compound; space group; system; functional; remark; result
the Σ17 (530)[001] symmetric tilt grain boundary in CsCl-type IrAl; -; -; r²SCAN + Landauer transport; "this method missed its lab check on pure metals' clean boundaries; may not be converged"; "specific resistance (resistance × area) 9.35 fΩ m²; mean reflection coefficient for electrons 74.4 %; conductance per area from the Landauer formula 0.07959 ×10¹⁵ S/m²"
tetragonal (P42/nmc) ZrO2 co-doped with 12.5 at.% Lu and 12.5 at.% Ta (cation basis); -; 0 GPa, Zr24Lu4Ta4O64 quasirandom supercell, single configuration; LDA; the same calculation in r2SCAN+rVV10 missed its lab check; "mean static relative permittivity at constant strain 35.7; lowest principal clamped static permittivity ε^S 25.0; intermediate principal value of the clamped static dielectric tensor 38.9; highest principal component of the static clamped-strain permittivity 43.2"
gaseous SnMe3(dmp)⁺; -; doublet, rearranged, cation of: (3-dimethylaminopropyl)trimethyltin; ωB97X-D3(BJ); -; "Hirshfeld atomic charge of Sn 0.58 e; net Hirshfeld spin population at the Sn site 0.04"
CH3CH(CH3)NCHCHNC(CH2)CH3* → CH3CH(CH3)NCHCHNC(CH)CH3* + H* on Al/Ni-terminated NiAl(110); -; -; rev-vdW-DF2; not checked against measurements; reaction energy with each species adsorbed separately 0.02 eV
a-InGaZnO (In:Ga:Zn = 2:2:1) with one O atom replaced by N; -; O site, d(Ga–O) = 1.82, 1.86 Å and d(Zn–O) = 1.95 Å in the defect-free cell; HSE06; "a learned potential made the glass; not checked against measurements, and a related check on crystals missed; one site in one model"; (1+/1-) charge transition level above the VBM 1.94 eV
dissociation of adsorbed SiFN(CH3)2 into SiN(CH3)2* and F* on Si-terminated t-MoSi2(112) (tetragonal); -; -; harmonic transition-state theory on RPBE//rev-vdW-DF2; -; log10(k_rev/s⁻¹) at 300 °C, per site at unit coverages 5.3
NiSi2; Fm-3m; Ni excess of 0.2 at.%; PBEsol + transition-state theory with r²SCAN vibrations; "the same calculation in r2SCAN missed its lab check on diffusion in compounds; which defect holds an off-stoichiometry is unsure; leaves out a mechanism that could be faster"; "E_a of the formula-unit net-transport diffusivity (not tracer) at 300 °C 2.11 eV; lg(D/(cm²/s)) for net, non-tracer transport of entire formula units, T = 100 °C -33.4; lg(D/(cm²/s)) for net, non-tracer transport of entire formula units, T = 300 °C -23.5; lg(D/(cm²/s)) for net, non-tracer transport of entire formula units, T = 400 °C -20.7"
low-density amorphous structure of InGaZnO4 at 5.53 grams per cubic centimetre; -; "Zn atom (bonded to 5 O; 3.31 Å from the defect) at an O vacancy holding one H (charge +1; as H on metal; the missing O was bonded to 3 In and 1 Zn; nearest metals In at 1.8 Å, In at 2.5 Å, In at 2.8 Å, In at 2.9 Å and Zn at 3.0 Å)"; r2SCAN; "such values missed their lab check; a learned potential made the glass"; "QCC C_Q for Zn-67 20.2 MHz; quadrupole asymmetry parameter η 0.76"